zinc-blende SiGe (F-43m), Y on Si's site, an ordered alloy, charge 0, spin 1/2, about Cs symmetry, nucleus: Si with 4 Ge at 2.38 to 2.41 Å, 5.28 Å from the atom with the most spin, mean of 2 alike / r2SCAN on HSE06 geometries (remark: sensitive to the k-mesh; the isotropic part lacks core polarization) / ²⁹Si isotropic hyperfine coupling constant -6.11 MHz / ²⁹Si anisotropic HFCC A_aniso (A∥ = A_iso + 2A_aniso) -0.64 MHz
4H-SiC (P6_3mc, no. 186), magnesium–carbon defect pair (Mg_Si–C_i), 4H polytype, charge -1, spin 1/2, on the quasi-cubic site of Si, about Cs symmetry, nucleus: Si with 5 C at 1.85 to 1.95 Å, 1.95 Å from the atom with the most spin / DD-PBE0 on HSE06 geometries (remark: the isotropic part lacks core polarization) / ²⁹Si isotropic hyperfine coupling constant 29.6 MHz / ²⁹Si anisotropic HFCC A_aniso (A∥ = A_iso + 2A_aniso) -2.22 MHz
alpha-quartz SiO2, tin–sodium defect pair (Sn_Si–Na_i), charge 0, spin 1/2, about C1 symmetry, nucleus: Si with 4 O at 1.60 to 1.63 Å, 3.11 Å from the atom with the most spin / r2SCAN on HSE06 geometries (remark: the isotropic part lacks core polarization) / ²⁹Si isotropic hyperfine coupling constant 8.18 MHz / ²⁹Si anisotropic HFCC A_aniso (A∥ = A_iso + 2A_aniso) -0.50 MHz
HfSiO4 (I41/amd), Al on Si's site next to interstitial H, charge -1, spin 1/2, about C1 symmetry, nucleus: Si with 4 O at 1.63 to 1.64 Å, 1.95 Å from the atom with the most spin / DFT-HSE06 (remark: this charge is never the stable one; the isotropic part lacks core polarization) / ²⁹Si isotropic hyperfine coupling constant 25.1 MHz / ²⁹Si anisotropic HFCC A_aniso (A∥ = A_iso + 2A_aniso) -1.60 MHz
sinoite (Si2N2O), aluminum–boron defect pair (Al_Si–B_Si), charge 0, spin 1, about C1 symmetry, nucleus: Si with 1 O at 1.62 Å and 3 N at 1.70 to 1.77 Å, 1.77 Å from the atom with the most spin / PBEsol on HSE06 geometries (remark: the isotropic part lacks core polarization) / ²⁹Si isotropic hyperfine coupling constant 10.4 MHz / ²⁹Si anisotropic HFCC A_aniso (A∥ = A_iso + 2A_aniso) 0.17 MHz
Si, complex of substitutional gold and vanadium at an interstitial site, charge -1, spin 3/2, about C3v symmetry, nucleus: Si with 4 Si at 2.32 to 2.43 Å and 1 V at 2.49 Å, 2.49 Å from the atom with the most spin, mean of 3 alike / DD-PBE0 on HSE06 geometries (remark: sensitive to the k-mesh; the isotropic part lacks core polarization) / ²⁹Si isotropic hyperfine coupling constant 13.7 MHz / ²⁹Si anisotropic HFCC A_aniso (A∥ = A_iso + 2A_aniso) 0.80 MHz
β-Si3N4, carbon–silicon defect pair (C_N–Si_N), charge -1, spin 1/2, on the N site with 3 Si at a mean 1.73 Å and the N site with 3 Si at a mean 1.73 Å, about C1 symmetry, nucleus: Si with 3 N at 1.74 to 1.79 Å and 1 C at 1.86 Å, 2.79 Å from the atom with the most spin / DFT-HSE06 (remark: this charge is never the stable one; the isotropic part lacks core polarization) / ²⁹Si isotropic hyperfine coupling constant -13.1 MHz / ²⁹Si anisotropic HFCC A_aniso (A∥ = A_iso + 2A_aniso) -4.74 MHz